LaYIrGa(010) surface (space group Amm2), slab thickness = 8.3 Å by HISS (remark: doubtful: it includes the strain energy of another functional's geometry) -> γ_surf 0.92 J m⁻²
Mg2C (space group Fm-3m), tin substitutional on magnesium (Sn_Mg), 1 of 32 replaced by MN15-L (remark: doubtful) -> total spin magnetic moment of the cell 2 μB
Y2Se3 (space group C2/m), neutral yttrium vacancy (V_Y) (site 2 of 3), 30-atom simulation cell by WC -> theoretical max. energy gap near EF 1.389 eV, theoretical energy of the lowest unoccupied state relative to the highest occupied state 0.000 eV
AgHg2BS4 (space group Pmn21) by SCAN+rVV10 -> theoretical max. energy gap near EF 0.873 eV, theoretical energy of the lowest unoccupied state relative to the highest occupied state 0.873 eV
LiTlSe2(110) surface (space group I-42d), slab thickness = 8.4 Å by sX-LDA -> theoretical electronic band gap 1.79 eV
TiSi4TaC6 (space group P3m1), neutral carbon vacancy (V_C) (site 6 of 6), 48-atom simulation cell by HSE06 -> mean density of states in a window of roughly ±0.4 eV centred on EF 0.117 states/eV per atom
Ta3Nb4 (space group I4/mmm) by PBEsol+DMFT -> largest long-lived d-shell local moment in the paramagnetic state 0.149 μB, highest instantaneous on-site magnetic moment of the d electrons 1.740 μB, mass enhancement m*/m 1.074
CuAlSSe(010) surface (space group Cc), slab thickness = 15.3 Å by HSE06 -> valence band maximum below the vacuum level 6.20 eV